Q: What does ωB97M-V/SMD//B3LYP-D4 give for the intermediate in the aqueous oxidation of the Ge-Ge bond of Ge(OGeH3)(GeH3)2-GeH3 (a cluster model of germanium under its native oxide) by HO2⁻ (3 further explicit waters, etchant at 1 mol/L, multistep oxidation; at this point: adduct)?
A: The WBI of the Ge–Ge bond to the leaving group is 0.95, the charge of the central Ge in Knizia's intrinsic atomic orbital scheme is 0.45 e and the IAO charge on the leaving Ge is 0.26 e.

Q: What does ωB97M-V/SMD//B3LYP-D4 give for the second transition state in the aqueous cleavage of the Ge-Ge bond of Ge(OH)F2-GeH3 (a cluster model of germanium) by HF2⁻ (3 further explicit waters, etchant at 1 mol/L, associative path; at this point: Ge-F forms and 3 H transfers)?
A: The WBI of the Ge–Ge bond to the leaving group is 0.89, the charge of the central Ge in Knizia's intrinsic atomic orbital scheme is 1.44 e, the IAO charge on the leaving Ge is 0.24 e and the Wiberg bond order (WBO) of the forming germanium–fluorine bond is 0.22.

Task: estimate the ωB97M-V/SMD//B3LYP-D4 result for the first intermediate in the aqueous cleavage of the Ge-Ge bond of Ge(GeH3)(OH)2-GeH3 (a cluster model of germanium) by HF (6 further explicit waters, etchant at 1 mol/L, associative path; at this point: adduct).
Answer: WBI of the Ge–Ge bond to the leaving group 0.93, charge of the central Ge in Knizia's intrinsic atomic orbital scheme 0.94 e, IAO charge on the leaving Ge 0.26 e and Wiberg bond index (WBI) for the new Ge-F bond 0.28